## theta-Al2O3 [No. 12], hydrogen interstitial defect, overall spin moment 0 μB when the defect charge is +1, 1 μB when it is 0
r²SCAN + one-dimensional multiphonon theory with HSE06 coupling results
remark: one charge is never the lowest (negative U); from an extrapolated curve; other routes probably dominate; such values missed their lab check badly, and real capture can be far faster
electron-capture cross section of the +1 charge state at 300 K, direct multiphonon process: 1.7e-16 cm²

## AlAs, aluminum-on-arsenic antisite defect, overall spin moment 3 μB when the defect charge is +1, 2 μB when it is 0
HSE06 + one-dimensional multiphonon theory results
remark: the carrier changes its orbital on the way; from an extrapolated curve; such values missed their lab check badly, and real capture can be far faster
hole capture cross section by direct multiphonon emission at 300 K for the defect in charge state 0: 1.4e-17 cm²
hole capture cross section by direct multiphonon emission at 150 K for the defect in charge state 0: 1.7e-18 cm²
hole capture cross section by direct multiphonon emission at 450 K for the defect in charge state 0: 6.1e-17 cm²
hole capture coefficient C_p at 300 K by direct multiphonon capture, initial charge state 0: 1.7e-10 cm³/s
activation energy of the hole capture cross section near 300 K for charge state 0: 0.09 eV

## GaAs, bismuth at the gallium position, overall spin moment 1 μB when the defect charge is +1, 0 μB when it is 0
HISS + one-dimensional multiphonon theory with HSE06 coupling results
remark: other routes probably dominate; such values missed their lab check badly, and real capture can be far faster
electron-capture cross section of the +1 charge state at 300 K, direct multiphonon process: 1.5e-22 cm²

## rutile TiO2 [No. 136], iron at the titanium position, overall spin moment 4 μB when the defect charge is 0, 5 μB when it is -1
r²SCAN + one-dimensional multiphonon theory with HSE06 coupling results
remark: the carrier changes its orbital on the way; depends on the cell's size; the host also self-traps holes; from an extrapolated curve; other routes probably dominate; such values missed their lab check badly, and real capture can be far faster
hole capture cross section by direct multiphonon emission at 300 K for the defect in charge state -1: 8e-18 cm²

## rutile SnO2 [P42/mnm], Co on Sn's site, net spin 3 μB at charge 0 and 4 μB at charge -1, in a metastable form at charge 0
HISS + one-dimensional multiphonon theory with HSE06 coupling results
remark: from an extrapolated curve; other routes probably dominate; such values missed their lab check badly, and real capture can be far faster
hole capture cross section by direct multiphonon emission at 300 K for the defect in charge state -1: 9.2e-18 cm²

## alpha-quartz SiO2 [P3221], Ge on Si's site next to interstitial Na, net spin 1 μB at charge 0 and 0 μB at charge -1, in a metastable form at charge -1
HSE06 + one-dimensional multiphonon theory results
remark: one charge is never the lowest (negative U); such values missed their lab check badly, and real capture can be far faster
electron-capture cross section of the 0 charge state at 300 K, direct multiphonon process: 2e-14 cm²
electron-capture cross section of the 0 charge state at 150 K, direct multiphonon process: 2.3e-14 cm²
electron-capture cross section of the 0 charge state at 450 K, direct multiphonon process: 2e-14 cm²
nonradiative electron capture coefficient at 300 K, direct multiphonon emission, for a center initially in charge state 0: 3.3e-07 cm³/s
E_a of the electron capture cross section around 300 K, defect initially in charge state 0: 0.00 eV

## C-type Y2O3, calcium at the yttrium position, at the Y site with 6 O neighbors (average distance 2.28 Å), spin moment 1 μB in the 0 charge state and 0 μB in the -1 charge state
DD-r²SCAN + one-dimensional multiphonon theory with HSE06 coupling results
remark: the same atoms are lower as another defect; the host also self-traps holes; from an extrapolated curve; near or past the s-wave limit, so it only shows fast capture; such values missed their lab check badly, and real capture can be far faster
hole capture cross section by direct multiphonon emission at 300 K for the defect in charge state -1: 2.4e-13 cm²

## GaN, calcium at the gallium position complexed with phosphorus at the nitrogen position, spin state with total moment 1 μB for defect charge +2 and 0 μB for defect charge +1, metastable form of the defect at charge +1
r²SCAN + one-dimensional multiphonon theory with HSE06 coupling results
remark: it has rearranged away from the named sites; one charge is never the lowest (negative U); such values missed their lab check badly, and real capture can be far faster
hole capture cross section by direct multiphonon emission at 300 K for the defect in charge state +1: 2.9e-17 cm²

## monoclinic HfO2, silicon at the hafnium position complexed with tungsten at the hafnium position, spin state with total moment 1 μB for defect charge +1 and 2 μB for defect charge 0, metastable form of the defect at charge 0
DD-r²SCAN + one-dimensional multiphonon theory with HSE06 coupling results
remark: from an extrapolated curve; other routes probably dominate; such values missed their lab check badly, and real capture can be far faster
electron-capture cross section of the +1 charge state at 300 K, direct multiphonon process: 4.8e-17 cm²

## 3C-SiC, boron at the silicon position, overall spin moment 1 μB when the defect charge is 0, 0 μB when it is -1
DD-r²SCAN + one-dimensional multiphonon theory with HSE06 coupling results
remark: from an extrapolated curve; near or past the s-wave limit, so it only shows fast capture; such values missed their lab check badly, and real capture can be far faster
hole capture cross section by direct multiphonon emission at 300 K for the defect in charge state -1: 1.3e-12 cm²

## wurtzite ZnO [P63mc], Ag on Zn's site next to a vacancy of Zn, net spin 2 μB at charge +1 and 1 μB at charge 0
HISS + one-dimensional multiphonon theory with HSE06 coupling results
remark: the spin is unsure; a lower electronic state was found; near or past the s-wave limit, so it only shows fast capture; such values missed their lab check badly, and real capture can be far faster
hole capture cross section by direct multiphonon emission at 300 K for the defect in charge state 0: 2.5e-14 cm²

## β-Ga2O3, sodium at the gallium position, at the Ga site with 6 O neighbors (average distance 2.00 Å), spin moment 2 μB in the +2 charge state and 1 μB in the +1 charge state
HSE06 + one-dimensional multiphonon theory results
remark: the host also self-traps holes; the repulsion is overstated; such values missed their lab check badly, and real capture can be far faster
hole capture cross section by direct multiphonon emission at 300 K for the defect in charge state +1: 6.2e-21 cm²
hole capture cross section by direct multiphonon emission at 150 K for the defect in charge state +1: 1.3e-22 cm²
hole capture cross section by direct multiphonon emission at 450 K for the defect in charge state +1: 4.1e-20 cm²
hole capture coefficient C_p at 300 K by direct multiphonon capture, initial charge state +1: 3.7e-14 cm³/s
activation energy of the hole capture cross section near 300 K for charge state +1: 0.13 eV

## AlN, rhenium at the aluminum position, spin state with total moment 5 μB for defect charge -1 and 4 μB for defect charge -2, metastable form of the defect at charge -2
HISS + one-dimensional multiphonon theory with HSE06 coupling results
remark: the carrier changes its orbital on the way; from an extrapolated curve; such values missed their lab check badly, and real capture can be far faster
electron-capture cross section of the -1 charge state at 300 K, direct multiphonon process: 7.3e-18 cm²

## Ge, substitutional gallium dopant complexed with a substitutional indium dopant, overall spin moment 0 μB when the defect charge is 0, 1 μB when it is -1
DD-r²SCAN + one-dimensional multiphonon theory with HSE06 coupling results
remark: the pair isn't bound at some charges; from an extrapolated curve; other routes probably dominate; such values missed their lab check badly, and real capture can be far faster
electron-capture cross section of the 0 charge state at 300 K, direct multiphonon process: 3.7e-20 cm²

## ZrSiO4 [No. 141], zirconium vacancy, overall spin moment 1 μB when the defect charge is -1, 0 μB when it is -2
HISS + one-dimensional multiphonon theory with HSE06 coupling results
remark: one charge is never the lowest (negative U); from an extrapolated curve; near or past the s-wave limit, so it only shows fast capture; such values missed their lab check badly, and real capture can be far faster
hole capture cross section by direct multiphonon emission at 300 K for the defect in charge state -2: 6.7e-13 cm²

## beta-Si3N4 [No. 176], aluminum at the silicon position complexed with carbon at the silicon position, overall spin moment 0 μB when the defect charge is -1, 1 μB when it is -2
r²SCAN + one-dimensional multiphonon theory with HSE06 coupling results
remark: the pair isn't bound at some charges; such values missed their lab check badly, and real capture can be far faster
electron-capture cross section of the -1 charge state at 300 K, direct multiphonon process: 9.8e-20 cm²

## antiferrodistortive TiSrO3, rhodium at the titanium position, overall spin moment 1 μB when the defect charge is 0, 0 μB when it is -1
DD-r²SCAN + one-dimensional multiphonon theory with HSE06 coupling results
remark: depends on the cell's size; may include a distortion of the host itself; from an extrapolated curve; other routes probably dominate; such values missed their lab check badly, and real capture can be far faster
hole capture cross section by direct multiphonon emission at 300 K for the defect in charge state -1: 6e-17 cm²

## ordered Hf0.5Zr0.5O2 [No. 7], gold at the hafnium position, overall spin moment 1 μB when the defect charge is 0, 0 μB when it is -1
HSE06 + one-dimensional multiphonon theory results
remark: the host also self-traps holes; near or past the s-wave limit, so it only shows fast capture; depends on where the coupling is taken; such values missed their lab check badly, and real capture can be far faster
hole capture cross section by direct multiphonon emission at 300 K for the defect in charge state -1: 8e-14 cm²
hole capture cross section by direct multiphonon emission at 150 K for the defect in charge state -1: 1.2e-13 cm²
hole capture cross section by direct multiphonon emission at 450 K for the defect in charge state -1: 6.7e-14 cm²
hole capture coefficient C_p at 300 K by direct multiphonon capture, initial charge state -1: 5.9e-07 cm³/s
activation energy of the hole capture cross section near 300 K for charge state -1: -0.01 eV

## bixbyite In2O3 [No. 206], molybdenum at the indium position complexed with an indium vacancy, 6-fold O-coordinated In site (mean distance 2.18 Å) and 6-fold O-coordinated In site (mean distance 2.19 Å), total magnetic moment 1 μB for q = +1 and 0 μB for q = 0
DD-r²SCAN + one-dimensional multiphonon theory with HSE06 coupling results
remark: one charge is never the lowest (negative U); the host also self-traps holes; from an extrapolated curve; such values missed their lab check badly, and real capture can be far faster
hole capture cross section by direct multiphonon emission at 300 K for the defect in charge state 0: 1.2e-15 cm²

## Si, substitutional zinc dopant complexed with a sodium interstitial defect, overall spin moment 1 μB when the defect charge is 0, 0 μB when it is -1
HSE06 + one-dimensional multiphonon theory results
remark: from an extrapolated curve; other routes probably dominate; such values missed their lab check badly, and real capture can be far faster
electron-capture cross section of the 0 charge state at 300 K, direct multiphonon process: 4.4e-20 cm²
electron-capture cross section of the 0 charge state at 150 K, direct multiphonon process: 1e-22 cm²
electron-capture cross section of the 0 charge state at 450 K, direct multiphonon process: 8.9e-19 cm²
nonradiative electron capture coefficient at 300 K, direct multiphonon emission, for a center initially in charge state 0: 9.1e-13 cm³/s
E_a of the electron capture cross section around 300 K, defect initially in charge state 0: 0.21 eV

## MgO, magnesium vacancy, overall spin moment 1 μB when the defect charge is -1, 0 μB when it is -2
DD-r²SCAN + one-dimensional multiphonon theory with HSE06 coupling results
remark: from an extrapolated curve; near or past the s-wave limit, so it only shows fast capture; such values missed their lab check badly, and real capture can be far faster
hole capture cross section by direct multiphonon emission at 300 K for the defect in charge state -2: 4.1e-14 cm²

## rutile GeO2 [P42/mnm], Hg on Ge's site, net spin 1 μB at charge -1 and 0 μB at charge -2
HSE06 + one-dimensional multiphonon theory results
remark: other routes probably dominate; such values missed their lab check badly, and real capture can be far faster
electron-capture cross section of the -1 charge state at 300 K, direct multiphonon process: 6.3e-21 cm²
electron-capture cross section of the -1 charge state at 150 K, direct multiphonon process: 2.7e-21 cm²
electron-capture cross section of the -1 charge state at 450 K, direct multiphonon process: 9.4e-21 cm²
nonradiative electron capture coefficient at 300 K, direct multiphonon emission, for a center initially in charge state -1: 1.4e-13 cm³/s
E_a of the electron capture cross section around 300 K, defect initially in charge state -1: 0.03 eV

## monoclinic ZrO2 [P21/c], Au on Zr's site, net spin 0 μB at charge -1 and 1 μB at charge -2
r²SCAN + one-dimensional multiphonon theory with HSE06 coupling results
remark: the host also self-traps holes; other routes probably dominate; such values missed their lab check badly, and real capture can be far faster
hole capture cross section by direct multiphonon emission at 300 K for the defect in charge state -2: 2e-20 cm²

## hexagonal La2O3 [No. 164], strontium at the lanthanum position, overall spin moment 1 μB when the defect charge is 0, 0 μB when it is -1
HISS + one-dimensional multiphonon theory with HSE06 coupling results
remark: the same atoms are lower as another defect; the host also self-traps holes; other routes probably dominate; such values missed their lab check badly, and real capture can be far faster
hole capture cross section by direct multiphonon emission at 300 K for the defect in charge state -1: 1.4e-14 cm²